According to HSE06 on r²SCAN geometries, a Ga atom (bonded to 4 O; 3.82 Å from the defect) at interstitial H (charge -1; as H on metal; nearest metals In at 1.7 Å, In at 3.0 Å, Ga at 3.2 Å, In at 3.3 Å and Zn at 3.6 Å) in low-density non-crystalline InGaZnO4 (mass density 4.75 g/cm³) (remark: such values missed their lab check; a learned potential made the glass; usually not the lowest form at this charge) has a ⁷¹Ga quadrupole coupling C_Q (eQV_zz/h) of 15.4 MHz.